| Compound | Case | Theory | Remark | Result |
|---|---|---|---|---|
| the reaction Ir(C2H5)Cl2* → IrCl2* + C2H5* on Ir(111) | - | RPBE//rev-vdW-DF2 | only an estimate, as no saddle converged | activation barrier relative to the adsorbed reactant 0.57 eV |
| reaction Al(dmap)I2* → AlI2* + dmap* on Al/Ni-terminated NiAl(110) | dmap: 1-dimethylamino-2-propoxide | RPBE//rev-vdW-DF2 | a bond is so stretched that an adsorbate may be little more than its pieces; the barrier may be far too high, as the path may not begin at the reactant's lowest pose; DFT didn't follow the whole path; the reactant is unbound in this method, so this means little | activation barrier relative to the adsorbed reactant 0.70 eV |
| reaction Mo(CH2CHCH2)Cp(CO)2* → Mo(CH2CCH2)Cp(CO)2* + H* on Mo(321) | - | RPBE//rev-vdW-DF2 | the barrier may be too low, as DFT didn't follow the whole path; the barrier may be far too high, as the path may not begin at the reactant's lowest pose | activation barrier relative to the adsorbed reactant 0.04 eV; apparent activation energy relative to the gas-phase reactant -2.31 eV |
| the reaction Ta(CH3OH)N* → TaN* + CH3OH* on N-terminated ε-TaN(10-11) | - | RPBE//rev-vdW-DF2 | the barrier may be far too high, as the path may not begin at the reactant's lowest pose | activation barrier relative to the adsorbed reactant 1.10 eV |
| *CHC(CF3)O → *CC(CF3)O + *H over Rh(211) | - | r2SCAN+rVV10//rev-vdW-DF2 | the same calculation in rev-vdW-DF2 missed its lab check; the slab's lower magnetic state isn't used; the top lies below the separated reactants or products | activation barrier relative to the adsorbed reactant -0.01 eV |
| cleavage of adsorbed CH3CH(CH3)O into adsorbed CH3C(CH3)O and one H adatom on the Si-terminated (021) face of TiSi2 in the C49 structure (lattice constants ordered a < c < b) | - | RPBE//rev-vdW-DF2 | - | activation barrier relative to the adsorbed reactant 1.56 eV |
| the reaction SiHI3* → SiHI2* + I* on Ni/Si-terminated NiSi(111) | - | rev-vdW-DF2 | this method missed its lab check; the saddle is mainly another motion than the bond's breaking; further bonds break past the saddle | activation barrier relative to the adsorbed reactant 0.08 eV; apparent activation energy relative to the gas-phase reactant -0.72 eV |
| the reaction AlF2* → AlF* + F* on Al-terminated γ-TiAl(110) | - | RPBE//rev-vdW-DF2 | - | activation barrier relative to the adsorbed reactant 0.58 eV |
| decomposition of adsorbed CH3CH(CH3)NCCHNC(CH3)CH3 to adsorbed CH3CH(CH3)NCCH and adsorbed CH3C(CH3)N on Co/Si-terminated CoSi(100) | - | r2SCAN+rVV10//rev-vdW-DF2 | the same calculation in rev-vdW-DF2 missed its lab check; the barrier may be too low, as DFT didn't follow the whole path; the slab's lower magnetic state isn't used | activation barrier relative to the adsorbed reactant 1.48 eV; apparent activation energy relative to the gas-phase reactant -2.59 eV |
| Ru–F bond scission in RuF* to give Ru* and F* on C-modified Ru(0001) (3.9 C adatoms per nm²) | 1.02 nm² cell | rev-vdW-DF2 | this method missed its lab check on clean surfaces' barriers; the search may have missed a lower arrangement of the layer | activation barrier relative to the adsorbed reactant 1.13 eV; activation barrier for the back reaction starting from separately adsorbed products 0.14 eV; ΔE_TS relative to the clean surface (gas-phase reference for both) 0.17 eV |
| reaction HMe-amd* → Me-amd* + H* on Ni(111) | HMe-amd: N,N'-dimethylacetamidine, Me-amd: N,N'-dimethylacetamidinate | r2SCAN+rVV10//rev-vdW-DF2 | the same calculation in rev-vdW-DF2 missed its lab check | activation barrier relative to the adsorbed reactant 0.62 eV; apparent activation energy relative to the gas-phase reactant -1.26 eV |
| decomposition of adsorbed Ti(NH3)Cl2 to adsorbed TiCl2 and adsorbed NH3 on N/Ti-terminated TiN(100) | - | r2SCAN+rVV10//rev-vdW-DF2 | the same calculation in rev-vdW-DF2 missed its lab check | activation barrier relative to the adsorbed reactant 0.23 eV |